First-principles data

Compound; Symmetry; Functional; Theoretical energy gap [eV]
SnGe3P4; #166; r²SCAN+D3(BJ); 0.0